First-principles data

LaPtGa3 (space group I4mm) by DFT (PBEsol) -> energy of formation -0.85 eV/atom
CsRb$_2$MgI$_5$ (space group No. 71) by DFT-LDA -> energy of formation -1.68 eV/atom
RuMo$_2$Al (space group No. 40) by r2SCAN meta-GGA -> energy of formation -0.23 eV/atom
ordered YSc$_{0.5}$In$_{0.5}$N$_2$ (space group No. 160) by DFT (PBEsol) -> energy of formation -1.40 eV/atom
HfV$_3$N$_4$ (space group No. 139) by DFT (PBEsol) -> energy of formation -1.27 eV/atom
BaIr$_2$Sb$_2$ (space group No. 139) by HSE06 hybrid DFT (remark: doubtful: it includes the strain energy of another functional's geometry) -> energy of formation -0.60 eV/atom
ordered Mg$_{0.8}$Zn$_{0.2}$O (space group No. 71) by WC -> energy of formation -2.61 eV/atom
LaPtP (space group No. 187) by RPA@r²SCAN -> energy of formation -1.41 eV/atom
LuAuO2 (space group R-3m) by MS2 (remark: doubtful: it includes the strain energy of another functional's geometry) -> energy of formation -2.26 eV/atom
Zn$_2$ZrO$_4$ (space group No. 12) by revTPSS (remark: doubtful: it includes the strain energy of another functional's geometry) -> energy of formation -2.19 eV/atom
NaLiSe (space group No. 166) by DFT-LDA -> energy of formation -1.06 eV/atom
Hf$_2$VIrO$_8$ (space group No. 35) by DFT (PBEsol) -> energy of formation -2.57 eV/atom